Computed values

vdW-DF-C09 gives SnGeO$_4$ (Cmmm) (-1.2% (100) biaxial strain) a calculated minimum direct energy gap of 0.948 eV.
HSE06 hybrid DFT predicts that HgZn$_3$Se$_2$Te$_2$ (Amm2) (cell parameters taken from Cd$_3$HgSe$_2$Te$_2$) has a calculated minimum direct energy gap of 0.765 eV and a median optical excitation energy of 4.456 eV.
optPBE-vdW predicts that SnY$_4$SbS$_2$ (P2/m) (-0.8% (010) biaxial strain) has a N(E) within ~0.2 eV of E$_F$ of 0.324 states/eV per atom.
HSE06 hybrid DFT gives IrSbTe (Pmn2$_1$) (cell parameters taken from IrAsTe) a calculated minimum direct energy gap of 1.530 eV.
PET-OMAD-S (machine-learned potential) predicts that ZnBa$_2$AsSb (Cmc2$_1$) has an enthalpy of formation of -0.9 eV per atom.
GGA-PBEsol predicts that beta-plutonium(III) oxide (+2.4% axial strain in the [11-20] direction) has a magnetic moment per atom of 2.0 μB per atom.
rVV10 predicts that Sn$_4$VS$_6$Se$_4$ (P3m1) has a magnetic moment per atom of 0.1 μB per atom.
r2SCAN meta-GGA gives PbMgLi$_2$S$_4$ (I-4) an enthalpy of formation of -1.1 eV per atom.